Calculated properties

Calculations on an O atom (neighbours Ga at 1.79 Å (which has 3 O), Zn at 1.93 Å (4 O), Zn at 2.08 Å (3 O); 2.2 Å from the defect) at an O vacancy holding one H (charge 0; as H on metal; the missing O was bonded to 2 Ga and 2 Zn; nearest metals Zn at 1.7 Å, Zn at 2.0 Å, Ga at 2.2 Å, Ga at 2.4 Å and Zn at 3.4 Å) in glassy InGaZnO4 with HSE06 on r2SCAN geometries (remark: not checked against measurements; a learned potential made the glass; this form is never the stable one in HSE06) yield a ¹⁷O isotropic hfcc of -34.0 MHz, a ¹⁷O hyperfine tensor eigenvalue closest to zero of -18.5 MHz, a principal ¹⁷O hyperfine coupling constant of intermediate magnitude of -19.5 MHz and a ¹⁷O hyperfine principal value (largest in magnitude) of -63.8 MHz.